Computed values

alpha′-Ag3In (+3% uniaxial strain along [001], other dimensions held) was studied in MACE-MPA-0 (machine-learned potential), where its lowest optical phonon at the zone centre (negative if imaginary) equals 71.24 cm⁻¹.
the cobalt platinum nickel silicide CoPtNiSi6 (P3m1) was studied in MACE-MPA-0 (machine-learned potential), where its lowest optical phonon at the zone centre (negative if imaginary) equals 43.79 cm⁻¹.
the lithium lanthanum silver oxide LiLa4AgO8 (Cmmm) was studied in SevenNet-0+D3(BJ) (machine-learned potential), where its lowest optical phonon at the zone centre (negative if imaginary) equals -129.7 cm⁻¹.
An isolated sheet of tungsten ditelluride (+3% biaxial strain in its plane) was studied in MACE-MPA-0 (machine-learned potential), where its lowest optical phonon at the zone centre (negative if imaginary) equals 109.2 cm⁻¹.
Within Stillinger-Weber (force field), an isolated sheet of MoSeTe is found to have a lowest optical phonon at the zone centre (negative if imaginary) of 136.4 cm⁻¹.
the potassium barium hydride KBaH3 (Pm-3m) was studied in SevenNet-0 (machine-learned potential), where its lowest optical phonon at the zone centre (negative if imaginary) equals -561.1 cm⁻¹.
barium disilicide (P-3m1) (on the lattice of CaSi2) was studied in DFT (PBEsol), where its lowest optical phonon at the zone centre (negative if imaginary) equals 154.9 cm⁻¹.
An isolated sheet of GeSnS2Se2 was studied in DFT (PBE), where its lowest optical phonon at the zone centre (negative if imaginary) equals 74.66 cm⁻¹.
the tungsten molybdenum nitride WMo3N4 (P-3m1) was studied in PET-OMat-S (machine-learned potential), where its lowest optical phonon at the zone centre (negative if imaginary) equals 61.77 cm⁻¹.
rutile NiF2 (P42/mnm) was studied in DFT (PBEsol), where its lowest optical phonon at the zone centre (negative if imaginary) equals 67.18 cm⁻¹.
Pt4Ni4Ge3V5 (Pm) was studied in MACE-MPA-0 (machine-learned potential), where its lowest optical phonon at the zone centre (negative if imaginary) equals 47.26 cm⁻¹.
HfNiSi (F-43m) (+0.75% uniaxial strain along [001]) was studied in PET-OMat-S (machine-learned potential), where its lowest optical phonon at the zone centre (negative if imaginary) equals 239.3 cm⁻¹.
Within DFT (PBE), Ti2GaAl (Cmmm) (+0.75% uniaxial strain along [010]) is found to have a lowest optical phonon at the zone centre (negative if imaginary) of 128.1 cm⁻¹.
Within SevenNet-0 (machine-learned potential), HfTi2N3 (Immm) is found to have a lowest optical phonon at the zone centre (negative if imaginary) of 127.8 cm⁻¹.
GeSi5 (P3m1) was studied in DFT (r2SCAN), where its lowest optical phonon at the zone centre (negative if imaginary) equals 90.16 cm⁻¹.
FeSi-type ruthenium monosilicide (P2_13) was studied in DFT (PBE), where its lowest optical phonon at the zone centre (negative if imaginary) equals 159.4 cm⁻¹.
Within PET-MAD-S 1.6 (machine-learned potential), Ga2In3P3As2 (Imm2) is found to have a lowest optical phonon at the zone centre (negative if imaginary) of 51.10 cm⁻¹.
B4Sb3P (P-43m) was studied in DFT (r2SCAN), where its lowest optical phonon at the zone centre (negative if imaginary) equals 137.8 cm⁻¹.
the indium yttrium oxide InYO3 (P3m1) was studied in DFT (PBEsol), where its lowest optical phonon at the zone centre (negative if imaginary) equals 109.8 cm⁻¹, its mean electronic relative permittivity equals 5.048 and its long-wavelength refractive index (mean over directions) equals 2.247.
KTlAl2F8 (Cmmm) was studied in PET-MAD-S 1.6+D3(BJ) (machine-learned potential), where its lowest optical phonon at the zone centre (negative if imaginary) equals -27.73 cm⁻¹.
Within GFN1-xTB (tight binding), Al2PAs (Pmn2_1) is found to have a lowest optical phonon at the zone centre (negative if imaginary) of 63.74 cm⁻¹.
hafnium titanate (P-4m2) was studied in DFT (PBE), where its lowest optical phonon at the zone centre (negative if imaginary) equals -127.9 cm⁻¹.
bromellite (beryllium oxide) (+3.6% biaxial strain in the (0001) plane) was studied in DFT (PBE), where its lowest optical phonon at the zone centre (negative if imaginary) equals 334.4 cm⁻¹ and its mean electronic relative permittivity equals 3.114. Experiment gives unstrained BeO (wurtzite, P63mc) an electronic permittivity of 3.
Within DFT (PBEsol), BAlP2 (P-4m2) (+3% shear strain between [110] and [001]) is found to have a lowest optical phonon at the zone centre (negative if imaginary) of 178.0 cm⁻¹.